First-principles data

Formula  Space group  System  Method  Ionization energy [eV]
rhombohedral ordered AlAs₀.₇₅Sb₀.₂₅  R3m  (11-20) facet, 10.4 Å thick film  HSE  5.46